## single In adatom at an A step (with a square microfacet) of Ir(111)
PBEsol results
E(step foot) − E(terrace): -1.190 eV